Ga-Zn-O in the amorphous phase (Ga:Zn at. ratio 2:1), O atom (neighbours Ga at 1.82 Å (which has 4 O), Ga at 1.91 Å (4 O), Ga at 1.92 Å (4 O); 1.72 Å from the defect) at an O vacancy (charge +2; the missing O was bonded to 2 Ga and 1 Zn; nearest metals Ga at 1.8 Å, Zn at 2.3 Å, Ga at 2.4 Å, Ga at 3.1 Å and Ga at 3.1 Å), 1 eV line broadening, absolute energy scale set by the measured peak of ZnO | r2SCAN with half a core hole (remark: not checked against measurements; a learned potential made the glass) | peak photoabsorption cross section in the single-peaked O K-edge spectrum: 1.43 Mb
In-Zn-O in the amorphous phase (In:Zn at. ratio 2:1), O atom (neighbours In at 2.02 Å (which has 5 O), In at 2.10 Å (6 O), In at 2.13 Å (6 O)), defect-free quenched configuration #7, spectral broadening 1 eV, measured ZnO peak used as the energy calibration standard | LAK with a full core hole on r2SCAN geometries (remark: not checked against measurements; a learned potential made the glass) | maximum cross-section σ_max of the 1st of 2 O K-edge absorption peaks: 0.93 Mb | O K-edge XAS peak cross-section (peak 2 of 2): 0.85 Mb
amorphous Ga2O3, O atom (neighbours Ga at 1.78 Å (which has 4 O), Ga at 1.83 Å (5 O)), defect-free, quenched sample 7, 1 eV broadening, energy scale calibrated to ZnO's measured peak | LAK with a full core hole on r2SCAN geometries (remark: not checked against measurements; a learned potential made the glass) | maximum cross-section σ_max of the 1st of 3 O K-edge absorption peaks: 1.17 Mb | O K-edge XAS peak cross-section (peak 2 of 3): 0.85 Mb | peak absorption cross section σ_peak at the oxygen K edge (3rd peak out of 3): 0.59 Mb
non-crystalline InGaZnO4 formed by cooling at 270 kelvin per picosecond, O atom (neighbours Ga at 1.80 Å (which has 4 O), Zn at 1.93 Å (4 O), In at 2.25 Å (6 O)), defect-free quenched configuration #4, spectral broadening 1 eV, measured ZnO peak used as the energy calibration standard | LAK with a full core hole on r2SCAN geometries (remark: not checked against measurements; a learned potential made the glass) | maximum cross-section σ_max of the 1st of 2 O K-edge absorption peaks: 0.89 Mb | O K-edge XAS peak cross-section (peak 2 of 2): 0.77 Mb
amorphous oxide with a metal composition of In:Ga:Zn = 1:2:1, O atom (neighbours Ga at 1.80 Å (which has 4 O), Ga at 1.97 Å (5 O), Zn at 2.03 Å (4 O), Zn at 2.49 Å (5 O); 2.17 Å from the defect) at an O vacancy (charge +2; the missing O was bonded to 2 Ga and 2 Zn; nearest metals Ga at 2.1 Å, Zn at 2.2 Å, Zn at 2.5 Å, Ga at 2.6 Å and Ga at 3.4 Å), 1 eV line broadening, absolute energy scale set by the measured peak of ZnO | r2SCAN with half a core hole (remark: not checked against measurements; a learned potential made the glass) | maximum cross-section σ_max of the 1st of 3 O K-edge absorption peaks: 1.05 Mb | O K-edge XAS peak cross-section (peak 2 of 3): 0.98 Mb | peak absorption cross section σ_peak at the oxygen K edge (3rd peak out of 3): 0.52 Mb
In-Ga-O in the amorphous phase (In:Ga at. ratio 1:2), O atom (neighbours Ga at 1.89 Å (which has 6 O), In at 2.06 Å (5 O), In at 2.11 Å (5 O)), defect-free quenched configuration #3, spectral broadening 1 eV, measured ZnO peak used as the energy calibration standard | LAK with a full core hole on r2SCAN geometries (remark: not checked against measurements; a learned potential made the glass) | maximum cross-section σ_max of the 1st of 3 O K-edge absorption peaks: 0.91 Mb | O K-edge XAS peak cross-section (peak 2 of 3): 0.75 Mb | peak absorption cross section σ_peak at the oxygen K edge (3rd peak out of 3): 0.91 Mb
amorphous oxide with a metal composition of In:Ga:Zn = 3:2:1, O atom (neighbours In at 2.06 Å (which has 5 O), In at 2.07 Å (5 O), In at 2.15 Å (6 O)), defect-free quenched configuration #8, spectral broadening 1 eV, measured ZnO peak used as the energy calibration standard | LAK with a full core hole on r2SCAN geometries (remark: not checked against measurements; a learned potential made the glass) | maximum cross-section σ_max of the 1st of 4 O K-edge absorption peaks: 0.81 Mb | O K-edge XAS peak cross-section (peak 2 of 4): 0.78 Mb | peak absorption cross section σ_peak at the oxygen K edge (3rd peak out of 4): 0.60 Mb | absolute height of the 4th of 4 oxygen K-edge XAS peaks: 0.34 Mb
amorphous oxide with a metal composition of In:Ga:Zn = 1:4:1, O atom (neighbours Ga at 1.94 Å (which has 4 O), Ga at 1.95 Å (4 O), Ga at 2.06 Å (5 O), Zn at 2.31 Å (5 O)), defect-free quenched configuration #1, spectral broadening 1 eV, measured ZnO peak used as the energy calibration standard | r2SCAN with a full core hole (remark: not checked against measurements; a learned potential made the glass) | peak photoabsorption cross section in the single-peaked O K-edge spectrum: 1.57 Mb
amorphous In-Ga oxide (In:Ga = 2:1), O atom (neighbours Ga at 1.94 Å (which has 4 O), In at 2.17 Å (5 O), In at 2.18 Å (6 O), In at 2.24 Å (6 O)), defect-free, quenched sample 5, rearranged to a lower form, 1 eV broadening, energy scale calibrated to ZnO's measured peak | r2SCAN with half a core hole (remark: not checked against measurements; a learned potential made the glass) | maximum cross-section σ_max of the 1st of 3 O K-edge absorption peaks: 1.58 Mb | O K-edge XAS peak cross-section (peak 2 of 3): 0.84 Mb | peak absorption cross section σ_peak at the oxygen K edge (3rd peak out of 3): 0.48 Mb
In-Zn-O in the amorphous phase (In:Zn at. ratio 1:5), O atom (neighbours Zn at 1.94 Å (which has 4 O), Zn at 1.96 Å (4 O), Zn at 2.00 Å (4 O), In at 2.20 Å (6 O)), defect-free quenched configuration #1, spectral broadening 1 eV, measured ZnO peak used as the energy calibration standard | r2SCAN with a full core hole (remark: not checked against measurements; a learned potential made the glass) | maximum cross-section σ_max of the 1st of 2 O K-edge absorption peaks: 1.15 Mb | O K-edge XAS peak cross-section (peak 2 of 2): 0.34 Mb
amorphous In-Ga-Zn oxide (In:Ga:Zn = 4:1:1), O atom (neighbours In at 2.19 Å (which has 6 O), In at 2.20 Å (6 O), In at 2.24 Å (6 O), In at 2.36 Å (6 O), In at 2.46 Å (6 O)), defect-free, quenched sample 6, 1 eV broadening, energy scale calibrated to ZnO's measured peak | r2SCAN with a full core hole (remark: not checked against measurements; a learned potential made the glass) | maximum cross-section σ_max of the 1st of 2 O K-edge absorption peaks: 1.33 Mb | O K-edge XAS peak cross-section (peak 2 of 2): 1.12 Mb
amorphous oxide with a metal composition of In:Ga:Zn = 2:1:1, O atom (neighbours Ga at 1.84 Å (which has 4 O), Ga at 1.90 Å (4 O), In at 2.14 Å (5 O); 2.1 Å from the defect) at an O vacancy (charge +2; the missing O was bonded to 1 In, 2 Ga and 1 Zn; nearest metals In at 1.9 Å, Ga at 2.2 Å, Zn at 2.2 Å, Ga at 2.3 Å and Zn at 2.9 Å), 1 eV line broadening, absolute energy scale set by the measured peak of ZnO | LAK with a full core hole on r2SCAN geometries (remark: not checked against measurements; a learned potential made the glass) | maximum cross-section σ_max of the 1st of 4 O K-edge absorption peaks: 0.78 Mb | O K-edge XAS peak cross-section (peak 2 of 4): 0.87 Mb | peak absorption cross section σ_peak at the oxygen K edge (3rd peak out of 4): 0.97 Mb | absolute height of the 4th of 4 oxygen K-edge XAS peaks: 0.44 Mb